Compound; Symmetry; Case; Functional; Energy of substitution [eV]
HfSeTe; #156; As-on-Se substitution (As_Se) (site 1 of 4), 1 in 16; HSE06+D3(BJ); 2.0